Calculations on La-doped wurtzite AlN with La on 8.33% of cation sites ((0001) film, -1% biaxial strain, one Al<sub>44</sub>La<sub>4</sub>N<sub>48</sub> SQS) with r2SCAN+rVV10 yield a mean Z* of Al normal to the c axis of 2.57 e, a mean Z*<sub>33</sub> of Al (3 ∥ c) of 2.71 e, a mean Z* of La normal to the c axis of 3.84 e, a mean Z*<sub>33</sub> of La (3 ∥ c) of 3.88 e, a mean Z* of N normal to the c axis of -2.68 e and a mean Z*<sub>33</sub> of N (3 ∥ c) of -2.81 e.

With r2SCAN+rVV10, we obtain for (Al, W) co-doped monoclinic Hf<sub>0.5</sub>Zr<sub>0.5</sub>O<sub>2</sub> (P21/c) with 6.25% Al and 3.12% W on the cation sites (zero pressure, one Zr<sub>15</sub>Hf<sub>14</sub>Al<sub>2</sub>WO<sub>64</sub> SQS) an average transverse effective charge Z*<sub>T</sub> of Al of 3.48 e, an average transverse effective charge Z*<sub>T</sub> of Hf of 5.18 e, an average transverse effective charge Z*<sub>T</sub> of Zr of 5.24 e, an average transverse effective charge Z*<sub>T</sub> of W of 6.61 e and an average transverse effective charge Z*<sub>T</sub> of O of -2.57 e.

With r2SCAN+rVV10, we obtain for Al-substituted HfO<sub>2</sub> in the tetragonal P42/nmc structure (12.5% of cation sites, filled layer by layer in adjacent planes normal to the polar phase's c axis) with charge-balancing vacancies on 3.12% of the O sublattice (Hf<sub>28</sub>Al<sub>4</sub>O<sub>62</sub> supercell, zero stress) (remark: the tetragonal cell is distorted, and is tetragonal only on average) an average transverse effective charge Z*<sub>T</sub> of Al of 3.16 e, an average transverse effective charge Z*<sub>T</sub> of Hf of 5.07 e and an average transverse effective charge Z*<sub>T</sub> of O of -2.49 e.

With r2SCAN+rVV10, we obtain for tetragonal (P42/nmc) ZrO<sub>2</sub> co-doped with 6.25 at.% Al and 6.25 at.% Ta (cation basis) (on a (001) polar-phase template at 0% epitaxial strain, in its own energetically favored orientation, one Zr<sub>28</sub>Al<sub>2</sub>Ta<sub>2</sub>O<sub>64</sub> quasirandom configuration) (remark: the tetragonal cell is distorted, and is tetragonal only on average) an average transverse effective charge Z*<sub>T</sub> of Al of 3.27 e, an average transverse effective charge Z*<sub>T</sub> of Zr of 5.38 e, an average transverse effective charge Z*<sub>T</sub> of Ta of 6.34 e and an average transverse effective charge Z*<sub>T</sub> of O of -2.65 e.

Calculations on (Al, Ta) co-doped monoclinic Hf<sub>0.5</sub>Zr<sub>0.5</sub>O<sub>2</sub> (P21/c) with 6.25% Al and 6.25% Ta on the cation sites (on a (001) polar-phase template at -2% epitaxial strain, in its own energetically favored orientation, one Hf<sub>14</sub>Zr<sub>14</sub>Al<sub>2</sub>Ta<sub>2</sub>O<sub>64</sub> quasirandom configuration) with r2SCAN+rVV10 yield an average transverse effective charge Z*<sub>T</sub> of Al of 3.50 e, an average transverse effective charge Z*<sub>T</sub> of Hf of 5.17 e, an average transverse effective charge Z*<sub>T</sub> of Zr of 5.25 e, an average transverse effective charge Z*<sub>T</sub> of Ta of 6.27 e and an average transverse effective charge Z*<sub>T</sub> of O of -2.59 e.

Calculations on In-doped wurtzite AlN with In on 33.3% of cation sites ((0001) film, +3% biaxial strain, one Al<sub>32</sub>In<sub>16</sub>N<sub>48</sub> SQS) with r2SCAN+rVV10 yield a mean Z* of Al normal to the c axis of 2.60 e, a mean Z*<sub>33</sub> of Al (3 ∥ c) of 2.72 e, a mean Z* of In normal to the c axis of 2.73 e, a mean Z*<sub>33</sub> of In (3 ∥ c) of 2.99 e, a mean Z* of N normal to the c axis of -2.64 e and a mean Z*<sub>33</sub> of N (3 ∥ c) of -2.81 e.

With r2SCAN+rVV10, we obtain for Y-doped wurtzite Al<sub>0.75</sub>Sc<sub>0.25</sub>N with Y on 2.08% of cation sites (zero pressure, one Al<sub>35</sub>Sc<sub>12</sub>YN<sub>48</sub> SQS) a mean Z* of Al normal to the c axis of 2.61 e, a mean Z*<sub>33</sub> of Al (3 ∥ c) of 2.73 e, a mean Z* of Sc normal to the c axis of 2.98 e, a mean Z*<sub>33</sub> of Sc (3 ∥ c) of 3.25 e, a mean Z* of Y normal to the c axis of 3.24 e and a mean Z*<sub>33</sub> of Y (3 ∥ c) of 3.25 e.

With r2SCAN+rVV10, we obtain for wurtzite AlN co-doped with Li (12.5% of cation sites) and Ta (12.5% of cation sites) (zero pressure, one Al<sub>36</sub>Li<sub>6</sub>Ta<sub>6</sub>N<sub>48</sub> SQS) (remark: the gap is narrow, which makes responses unsure) a mean Z* of Al normal to the c axis of 2.61 e, a mean Z*<sub>33</sub> of Al (3 ∥ c) of 2.86 e, a mean Z* of Ta normal to the c axis of 4.15 e, a mean Z*<sub>33</sub> of Ta (3 ∥ c) of 4.92 e, a mean Z* of Li normal to the c axis of 0.95 e and a mean Z*<sub>33</sub> of Li (3 ∥ c) of 1.01 e.

With r2SCAN+rVV10, we obtain for In-doped wurtzite AlN with In on 16.7% of cation sites ((0001) film, +3% biaxial strain, one Al<sub>40</sub>In<sub>8</sub>N<sub>48</sub> SQS) a mean Z* of Al normal to the c axis of 2.57 e, a mean Z*<sub>33</sub> of Al (3 ∥ c) of 2.72 e, a mean Z* of In normal to the c axis of 2.67 e, a mean Z*<sub>33</sub> of In (3 ∥ c) of 2.99 e, a mean Z* of N normal to the c axis of -2.59 e and a mean Z*<sub>33</sub> of N (3 ∥ c) of -2.77 e.

With r2SCAN+rVV10, we obtain for tetragonal (P42/nmc) HfO<sub>2</sub> co-doped with 6.25 at.% Al and 6.25 at.% Nb (cation basis) (zero pressure, one Hf<sub>28</sub>Al<sub>2</sub>Nb<sub>2</sub>O<sub>64</sub> SQS) (remark: the tetragonal cell is distorted, and is tetragonal only on average; the cell is held, and may deform if free) an average transverse effective charge Z*<sub>T</sub> of Al of 3.25 e, an average transverse effective charge Z*<sub>T</sub> of Hf of 5.17 e, an average transverse effective charge Z*<sub>T</sub> of Nb of 6.05 e and an average transverse effective charge Z*<sub>T</sub> of O of -2.55 e.

With r2SCAN+rVV10, we obtain for layer-ordered wurtzite AlN with In on 8.33% of cation sites, all in every second (0001) cation layer (Al<sub>44</sub>In<sub>4</sub>N<sub>48</sub> supercell, zero stress) a mean Z* of Al normal to the c axis of 2.55 e, a mean Z*<sub>33</sub> of Al (3 ∥ c) of 2.68 e, a mean Z* of In normal to the c axis of 2.61 e, a mean Z*<sub>33</sub> of In (3 ∥ c) of 2.92 e, a mean Z* of N normal to the c axis of -2.55 e and a mean Z*<sub>33</sub> of N (3 ∥ c) of -2.70 e.

Calculations on wurtzite AlN co-doped with Ca (8.33% of cation sites) and Ti (8.33% of cation sites) ((0001) film, -2% biaxial strain, one Al<sub>40</sub>Ca<sub>4</sub>Ti<sub>4</sub>N<sub>48</sub> SQS) with r2SCAN+rVV10 yield a mean Z* of Al normal to the c axis of 2.58 e, a mean Z*<sub>33</sub> of Al (3 ∥ c) of 2.71 e, a mean Z* of Ca normal to the c axis of 2.21 e, a mean Z*<sub>33</sub> of Ca (3 ∥ c) of 2.38 e, a mean Z* of Ti normal to the c axis of 3.49 e and a mean Z*<sub>33</sub> of Ti (3 ∥ c) of 3.85 e.

Calculations on (Al, V) co-doped monoclinic HfO<sub>2</sub> (P21/c) with 6.25% Al and 6.25% V on the cation sites (zero pressure, one Hf<sub>28</sub>Al<sub>2</sub>V<sub>2</sub>O<sub>64</sub> SQS) with r2SCAN+rVV10 yield an average transverse effective charge Z*<sub>T</sub> of Al of 3.38 e, an average transverse effective charge Z*<sub>T</sub> of Hf of 5.18 e, an average transverse effective charge Z*<sub>T</sub> of V of 5.60 e and an average transverse effective charge Z*<sub>T</sub> of O of -2.55 e.

With r2SCAN+rVV10, we obtain for Al–Gd co-doped polar o-phase Hf<sub>0.5</sub>Zr<sub>0.5</sub>O<sub>2</sub> (Pca2_1) with Al on 6.25% and Gd on 6.25% of cation sites, compensated by vacancies on 3.12% of O sites (zero pressure, one Hf<sub>14</sub>Zr<sub>14</sub>Al<sub>2</sub>Gd<sub>2</sub>O<sub>62</sub> SQS) an average transverse effective charge Z*<sub>T</sub> of Al of 3.38 e, an average transverse effective charge Z*<sub>T</sub> of Hf of 5.17 e, an average transverse effective charge Z*<sub>T</sub> of Zr of 5.27 e, an average transverse effective charge Z*<sub>T</sub> of Gd of 4.06 e and an average transverse effective charge Z*<sub>T</sub> of O of -2.60 e.

With r2SCAN+rVV10, we obtain for wurtzite Al<sub>0.75</sub>Sc<sub>0.25</sub>N doped with Zr (6.25% of cation sites), charge-compensated by cation vacancies (2.08% of cation sites) (zero pressure, one Al<sub>32</sub>Sc<sub>12</sub>Zr<sub>3</sub>N<sub>48</sub> SQS) a mean Z* of Al normal to the c axis of 2.65 e, a mean Z*<sub>33</sub> of Al (3 ∥ c) of 2.76 e, a mean Z* of Sc normal to the c axis of 3.01 e, a mean Z*<sub>33</sub> of Sc (3 ∥ c) of 3.37 e, a mean Z* of Zr normal to the c axis of 3.87 e and a mean Z*<sub>33</sub> of Zr (3 ∥ c) of 4.64 e.

Calculations on wurtzite AlN co-doped with Mg (4.17% of cation sites) and Hf (4.17% of cation sites) (zero pressure, one Al<sub>44</sub>Mg<sub>2</sub>Hf<sub>2</sub>N<sub>48</sub> SQS) with r2SCAN+rVV10 yield a mean Z* of Al normal to the c axis of 2.55 e, a mean Z*<sub>33</sub> of Al (3 ∥ c) of 2.71 e, a mean Z* of Mg normal to the c axis of 1.83 e, a mean Z*<sub>33</sub> of Mg (3 ∥ c) of 1.94 e, a mean Z* of Hf normal to the c axis of 3.39 e and a mean Z*<sub>33</sub> of Hf (3 ∥ c) of 3.92 e.

With r2SCAN+rVV10, we obtain for wurtzite Al<sub>0.75</sub>Sc<sub>0.25</sub>N co-doped with Mg (4.17% of cation sites) and Si (4.17% of cation sites) (zero pressure, one Al<sub>32</sub>Sc<sub>12</sub>Si<sub>2</sub>Mg<sub>2</sub>N<sub>48</sub> SQS) a mean Z* of Al normal to the c axis of 2.61 e, a mean Z*<sub>33</sub> of Al (3 ∥ c) of 2.74 e, a mean Z* of Si normal to the c axis of 3.23 e, a mean Z*<sub>33</sub> of Si (3 ∥ c) of 3.28 e, a mean Z* of Sc normal to the c axis of 2.98 e and a mean Z*<sub>33</sub> of Sc (3 ∥ c) of 3.25 e.

With r2SCAN+rVV10, we obtain for P42/nmc-phase Hf<sub>0.5</sub>Zr<sub>0.5</sub>O<sub>2</sub> whose cation sites are 12.5% Al and whose O sites are 3.12% vacant, the vacancies compensating the dopant (on a (111) polar-phase template at 0% epitaxial strain, in its own energetically favored orientation, one Hf<sub>14</sub>Zr<sub>14</sub>Al<sub>4</sub>O<sub>62</sub> quasirandom configuration) (remark: the tetragonal cell is distorted, and is tetragonal only on average) an average transverse effective charge Z*<sub>T</sub> of Al of 3.17 e, an average transverse effective charge Z*<sub>T</sub> of Hf of 5.15 e, an average transverse effective charge Z*<sub>T</sub> of Zr of 5.25 e and an average transverse effective charge Z*<sub>T</sub> of O of -2.55 e.

Calculations on wurtzite Al<sub>0.75</sub>Sc<sub>0.25</sub>N co-doped with Mg (2.08% of cation sites) and Zr (2.08% of cation sites) (zero pressure, one Al<sub>34</sub>Sc<sub>12</sub>ZrMgN<sub>48</sub> SQS) with r2SCAN+rVV10 yield a mean Z* of Al normal to the c axis of 2.61 e, a mean Z*<sub>33</sub> of Al (3 ∥ c) of 2.72 e, a mean Z* of Sc normal to the c axis of 3.00 e, a mean Z*<sub>33</sub> of Sc (3 ∥ c) of 3.27 e, a mean Z* of Mg normal to the c axis of 1.88 e and a mean Z*<sub>33</sub> of Mg (3 ∥ c) of 1.93 e.

Calculations on tetragonal (P42/nmc) ZrO2 with Al on 6.25% of the cation sites and compensating vacancies on 1.56% of the O sites (clamped to the polar phase's (111) plane at -2% biaxial strain, in its own lowest orientation, one quasi-random Zr30Al2O63 cell) with r2SCAN+rVV10 yield an average transverse effective charge Z*<sub>T</sub> of Al of 3.29 e, an average transverse effective charge Z*<sub>T</sub> of Zr of 5.34 e and an average transverse effective charge Z*<sub>T</sub> of O of -2.65 e.

With r2SCAN+rVV10, we obtain for wurtzite AlN with P on 2.08% of the anion sites (stress-free, Al48PN47 cell) a mean Z* of Al normal to the c axis of 2.53 e, a mean Z*<sub>33</sub> of Al (3 ∥ c) of 2.70 e, a mean Z* of N normal to the c axis of -2.55 e, a mean Z*<sub>33</sub> of N (3 ∥ c) of -2.71 e, a mean Z* of P normal to the c axis of -1.64 e and a mean Z*<sub>33</sub> of P (3 ∥ c) of -1.94 e.

Calculations on wurtzite AlN co-doped with Ga (16.7% of cation sites) and Lu (16.7% of cation sites) (zero pressure, one Al<sub>32</sub>Ga<sub>8</sub>Lu<sub>8</sub>N<sub>48</sub> SQS) with r2SCAN+rVV10 yield a mean Z* of Al normal to the c axis of 2.60 e, a mean Z*<sub>33</sub> of Al (3 ∥ c) of 2.72 e, a mean Z* of Ga normal to the c axis of 2.61 e, a mean Z*<sub>33</sub> of Ga (3 ∥ c) of 2.76 e, a mean Z* of Lu normal to the c axis of 2.84 e and a mean Z*<sub>33</sub> of Lu (3 ∥ c) of 3.10 e.

With r2SCAN+rVV10, we obtain for wurtzite AlN with Ca on 8.33% of the cation sites and Zr on 8.33% of the cation sites ((0001) film at +2% biaxial strain, one quasi-random Al40Ca4Zr4N48 cell) a mean Z* of Al normal to the c axis of 2.59 e, a mean Z*<sub>33</sub> of Al (3 ∥ c) of 2.75 e, a mean Z* of Ca normal to the c axis of 2.12 e, a mean Z*<sub>33</sub> of Ca (3 ∥ c) of 2.35 e, a mean Z* of Zr normal to the c axis of 3.80 e and a mean Z*<sub>33</sub> of Zr (3 ∥ c) of 4.32 e.

Calculations on Lu-doped wurtzite AlN with Lu on 16.7% of cation sites ((0001) film, +1% biaxial strain, one Al<sub>40</sub>Lu<sub>8</sub>N<sub>48</sub> SQS) with r2SCAN+rVV10 yield a mean Z* of Al normal to the c axis of 2.59 e, a mean Z*<sub>33</sub> of Al (3 ∥ c) of 2.73 e, a mean Z* of Lu normal to the c axis of 2.83 e, a mean Z*<sub>33</sub> of Lu (3 ∥ c) of 3.21 e, a mean Z* of N normal to the c axis of -2.63 e and a mean Z*<sub>33</sub> of N (3 ∥ c) of -2.81 e.